{"formula": "clean W(110) surface", "case": "tetrakis(dimethylamido)zirconium adsorbed on a full inhibitor layer of (dimethylamino)trimethylsilane (bound by SiMe3(NMe2) → SiC5H14N* + ½ H2; 2.0 per nm²), less one molecule per cell,, 1.48 nm² cell, gas at 10 Pa", "xc": "transition-state theory on optB88-vdW//r2SCAN+rVV10", "remark": "not checked against measurements; with estimated vibrations", "log10 of the equilibrium fractional coverage by the intact molecule, ignoring reactions (250 °C)": -1.1}
{"formula": "amorphous Si3N4 with surface densities of 4.3 NH2 and 4.3 NH per nm²", "case": "MoOF4 adsorbed on a full inhibitor layer of acetic acid (bound by AcOH + NH2* → C2H3O2* + NH3; 4.3 per nm²), 1.16 nm² cell, gas at 10 Pa", "xc": "transition-state theory on rev-vdW-DF2//r2SCAN+rVV10", "remark": "not checked against measurements; one patch of a glass that a learned potential made; the slab has a lower form; with estimated vibrations", "log10 of the equilibrium fractional coverage by the intact molecule, ignoring reactions (400 °C)": -4.5}
{"formula": "unpassivated, adsorbate-free p(2x2) Si(100) with asymmetric surface dimers", "case": "Ge2H6 adsorbed, 1.18 nm² cell, gas at 10 Pa", "xc": "transition-state theory on optB88-vdW//r2SCAN+rVV10", "remark": "not checked against measurements", "log10 of the equilibrium fractional coverage by the intact molecule, ignoring reactions (250 °C)": -5.2}
{"formula": "model SiOCH: methylated a-SiO2, 2.8 Si-CH3 nm⁻², 1.4 OH nm⁻²", "case": "WCl5 adsorbed, 1.45 nm² cell, gas at 10 Pa", "xc": "transition-state theory on r2SCAN+rVV10", "remark": "not checked against measurements; one patch of a glass that a learned potential made; the slab may have a lower form", "log10 of the equilibrium fractional coverage by the intact molecule, ignoring reactions (250 °C)": -5.7}